Compound & Space group & System & Functional & Remark & Result \\
\hline
ordered W0.5Mo0.5S1.5Se0.5 & P3m1, trigonal & - & PBE+D3(BJ) & - & volume per atom 17.9 A^3/atom \\
PbCaFe2O6 & P4/mmm, tetragonal & - & PBEsol & - & average DOS within approximately ±0.2 eV of the Fermi level 0.228 states/eV per atom; near-E_F spin polarization -24.36 %; maximum spin magnetic moment on a single atom 2.886 μ_B \\
Ga2BAs3 & P3m1, trigonal & - & PBE & - & volume per atom 20.6 A^3/atom \\
YIn2GaN4 & I4/mmm, tetragonal & - & PET-OMAD-S (machine-learned potential) & - & C44 125.2 GPa; Poisson's ratio (Voigt–Reuss–Hill average) 0.250; polycrystalline longitudinal sound velocity 6.474 km/s; S-wave velocity of the polycrystalline material 3.739 km/s; θ_D^el 534.3 K \\
CdZn3O4 & Amm2 & - & PBE & - & formation energy from the elements -1.28 eV per atom \\
Sr2TiSnO6 & I4/m, tetragonal & external pressure of 6 GPa & HSE06 & - & calculated E_gap 4.76 eV \\
PbCdPF & P4/nmm, tetragonal & - & rVV10 & - & calculated density 7.356 g/cm3; average nearest-neighbour interatomic distance 2.659 Å; cell length a 4.246 Å; c-axis length 9.256 Å; Pb-site bond length averaged over the 4 nearest neighbours 2.573 Å \\
BaCa2Sb2 & P-3m1, trigonal & - & PET-OMat-S (machine-learned potential) & - & minimum optical phonon frequency ω_min at the Γ point (imaginary modes negative) 67.95 1/cm \\
ordered Hf0.5Zr0.5O2 & P-4m2, tetragonal & - & PBEsol & - & volume per atom 10.9 A^3/atom \\
BaReO3 & P63mc, hexagonal & - & MACE-MPA-0 (machine-learned potential) & doubtful: it relaxed to a cell whose proportions differ from the given one's by over 8% & B_0 59 GPa \\
W3GeSi5 & Cm, monoclinic & - & PET-MAD-S 1.6 (machine-learned potential) & - & minimum optical phonon frequency ω_min at the Γ point (imaginary modes negative) 122.6 1/cm \\
ScCuOSe & Pmm2, orthorhombic & - & PBE & - & calculated density 5.163 g/cm3; average nearest-neighbour interatomic distance 2.153 Å; cell length a 3.844 Å; b lattice parameter 4.084 Å; c-axis length 4.168 Å; Se-site bond length averaged over the 2 nearest neighbours 2.400 Å \\
ordered Sc0.5Al0.5N & R-3m, rhombohedral & uniaxially strained by +2% along [11-20] & PET-OMat-S (machine-learned potential) & without LO-TO splitting & highest phonon wavenumber at q = 0 (without LO–TO splitting) 660 1/cm \\
CaZnO2 & Cmmm & - & LDA & without LO-TO splitting & highest phonon wavenumber at q = 0 (without LO–TO splitting) 587 1/cm \\
LiYAgP2 & Pmmm, orthorhombic & uniaxially strained by -1% along [010] & PBEsol & - & volume per atom 16.7 A^3/atom \\
IrCuGa6 & P-6m2, hexagonal & - & LDA & - & average DOS within approximately ±0.2 eV of the Fermi level 0.386 states/eV per atom \\
Sc2InN3 & P-3m1 & - & MACE-MPA-0 (machine-learned potential) & - & C44 89.25 GPa; Poisson's ratio (Voigt–Reuss–Hill average) 0.244; polycrystalline longitudinal sound velocity 7.489 km/s; S-wave velocity of the polycrystalline material 4.355 km/s; θ_D^el 628.3 K \\
V3Mn3Sn2 & Pm, monoclinic & uniaxially strained by +2% along [010] & PBE & doubtful & average DOS within approximately ±0.2 eV of the Fermi level 0.717 states/eV per atom; near-E_F spin polarization 10.73 %; maximum spin magnetic moment on a single atom 2.409 μ_B \\
In3AlO6 & R3 & +2% biaxial strain in the (10-10) plane & LDA & - & c-axis length 14.21 Å; calculated density 6.732 g/cm3; average nearest-neighbour interatomic distance 1.990 Å; smallest first-neighbour distance of oxygen 1.904 Å; maximum distance from O to its first-shell neighbors 2.306 Å; out-of-plane strain ε_⊥ for the (10-10) orientation -1.644 % \\
Pb4C3Ge & P-4m2, tetragonal & external pressure of 2 GPa & PBE & doubtful & average DOS within approximately ±0.2 eV of the Fermi level 0.160 states/eV per atom \\
LaCeBr6 & P-6, hexagonal & uniaxially strained by -1.5% along [0001] & MACE-MPA-0 (machine-learned potential) & - & volume per atom 31.9 A^3/atom \\
HfGe3 & I4/mmm & - & r2SCAN & - & formation energy from the elements -0.10 eV per atom \\
ScBi2AlO6 & R3, rhombohedral & - & vdW-DF-C09 & - & conduction-band effective mass 1.18 mₑ \\
TaWS4 & P-6m2, hexagonal & - & LDA & - & formation energy from the elements -1.18 eV per atom \\
ZrPtS2Se2 & - & sheet, +0.8% biaxial strain in its plane & GFN1-xTB (tight binding) & - & E_strained − E_unstrained 0.759 meV atom⁻¹; avg. in-plane σ_2D (tension > 0) 0.399 N/m \\
NbLi & Pmma & - & r2SCAN & - & calculated density 4.710 g/cm3; average nearest-neighbour interatomic distance 2.629 Å; cell length a 4.745 Å; b lattice parameter 2.675 Å; c-axis length 5.548 Å; Li-site bond length averaged over the 12 nearest neighbours 2.978 Å \\
VPbPCl & - & 2D sheet, in the unit cell of TaPbPCl & PBE & doubtful & average DOS within approximately ±0.2 eV of the Fermi level 0.402 states/eV per atom \\
nickel cobaltite & Fd-3m, cubic & - & r2SCAN & - & formation energy from the elements -1.27 eV per atom \\
ordered TaSi0.5Ge0.5 & Pmm2, orthorhombic & uniaxially strained by +1% along [010] & PBEsol & - & volume per atom 16.1 A^3/atom \\
ordered NaBr0.75Cl0.25 & Pm-3m, cubic & biaxially strained by -1% in the (001) plane & MACE-MPA-0 (machine-learned potential) & - & volume per atom 26.2 A^3/atom \\
B3 silver chloride & - & - & PBEsol & - & average nearest-neighbour interatomic distance 2.550 Å; cell length a 5.888 Å; Ag-site bond length averaged over the 4 nearest neighbours 2.550 Å \\
Ge2Bi2Te5 & R3m, rhombohedral & biaxially strained by +1.5% in the (0001) plane & LDA & - & E_strained − E_unstrained 3.412 meV atom⁻¹; direction-averaged in-plane stress σ_ip (positive for tension) 1.179 GPa \\